Calculated properties

Task: estimate the HSE06 result for PbO in P6_3mc.
Answer: computed VBM–CBM gap 2.39 eV
When PbO (tetragonal, P4/nmm) is measured, the band gap is 1.9 eV (indirect).